Computed values

* Si in Fd-3m, ordered alloy with B on 1 of 32 Si sites, neutral Si31B cell of symmetry I-43m, in tension along [111], other stresses relaxed: RPBE (remark: not checked against measurements; earlier instabilities weren't tested) change in the ideal tensile strength from the pure host's 2.7 %
* aluminum nitride in P63mc, ordered alloy formed by replacing 1 out of every 8 N atoms with Sb, WZ structure, P3m1 Al8N7Sb cell, charge state q = 0, tension ∥ [0001], other σij = 0: r2SCAN meta-GGA (remark: not checked against measurements; earlier instabilities weren't tested) change in the ideal tensile strength from the pure host's -48.0 %